First-principles data

Q: What does GGA-PBEsol give for oxygen at the Σ5 (310)[001] symmetric tilt grain boundary in fcc iridium (one segregated atom for every 0.94 nm² of boundary) (remark: the same calculation in r2SCAN missed its lab check)?
A: The segregation energy at the most stable site, relative to a substitutional site in bulk Ir (negative = favorable segregation) is -1.58 eV.